Ge on Si's site next to interstitial Co in diamond cubic Si (Fd-3m) (charge +1, spin 1, about C2v symmetry, nucleus: Si with 4 Si at 2.35 to 2.39 Å and 1 Co at 2.42 Å, 2.42 Å from the atom with the most spin, mean of 2 alike) was studied in hybrid DFT (HSE06) (remark: the isotropic part lacks core polarization), where its A_iso(²⁹Si) equals -6.11 MHz and its silicon-29 dipolar hyperfine coupling constant (A∥ − A_iso)/2 equals 1.08 MHz.